Calculated properties

Q: What does r²SCAN give for an N dangling bond (backed by three Ga) with added F near the interface of SiO2 on the polar faces of GaN (1.1 Å into the GaN from interface 2, the N face, (000-1), of GaN against SiO2) (remark: one site in one model; the site was built around H, so may be tight; a lower structure may be missing; a nearby site is lower; a lower state of another sort isn't counted; not checked against measurements)?
A: The binding energy (positive if bound) relative to interstitial F 4.9 Å into the GaN (Fermi level at the VBM of GaN) is 1.96 eV.